{"formula": "monoclinic HfO2", "sg": "P21/c", "case": "interstitial Na", "xc": "DD-RSH-CAM", "remark": "this charge state isn't settled", "Na–O nearest-neighbour bond length for charge -1 [Å]": 2.03}